Simulation summary

According to PET-OMat-S (machine-learned potential), sodium zinc phosphide (NaZnP) [F4̄3m, cubic] has a bulk modulus of 47 GPa. According to GGA-PBEsol, magnesium zinc oxide (MgZnO₂) [P3m1, trigonal] (-1.5% isotropic strain within the (0001) plane) has a bulk modulus of 141 GPa. When ZnSnP2 (I-42d) is measured, the bulk modulus is 69.4 GPa (chalcopyrite, 298 K). According to GGA-PBEsol, chalcopyrite ZnSnP₂ [I4̄2d, tetragonal] has a bulk modulus of 73 GPa. In the lab, RuAl (Pm-3m) shows a bulk modulus of 208 GPa. According to PET-OMAD-S (machine-learned potential), intermetallic RuAl [P2₁3, cubic] has a bulk modulus of 193 GPa.